Calculated properties

Compound  Space group  System  Functional  Result
BaMgSi  P4/nmm, No. 129  (001) surface  RPBE  RPBE activation energy for NH3 dissociation from the gas phase 0.51 eV; activation barrier E_a for NH3(ads) dissociation calculated with the RPBE functional 0.88 eV; transition-state energy E_TS for dissociative adsorption of NH3 with the RPBE functional 0.51 eV; ΔE_ads of undissociated NH3 at the RPBE level -0.37 eV
Zr2Cu  I4/mmm  (110) surface  RPBE  RPBE activation energy for NH3 dissociation from the gas phase 0.00 eV; activation barrier E_a for NH3(ads) dissociation calculated with the RPBE functional 0.43 eV; transition-state energy E_TS for dissociative adsorption of NH3 with the RPBE functional -0.34 eV; ΔE_ads of undissociated NH3 at the RPBE level -0.77 eV; E_ads(dissociated NH3, adjacent fragments, RPBE) -2.43 eV